Computed values

formula & system & functional & remark & TS energy relative to separated reactants [eV] & reaction barrier from the adsorbed state [eV] \\
\hline
non-crystalline SiO$_{2}$ with 4.1 surface OH groups per square nanometer & reaction O-[C4H12NSi]* + HfCp(OMe)3 → O-Hf(C5H5)(OMe)2* + [C4H12NSi]OMe (HfCp(OMe)3 = (cyclopentadienyl)trimethoxohafnium) at a full inhibitor layer of bis(dimethylamino)dimethylsilane (bound by SiMe2(NMe2)2 + H* → SiC4H12N* + C2H7N; 2.1 per nm²), 1.45 nm² supercell & HSE06-D3(BJ)//r2SCAN+rVV10 & not checked against measurements; an unconfirmed saddle; one patch of a glass that a learned potential made; the slab has a lower form & 1.06 & 1.83 \\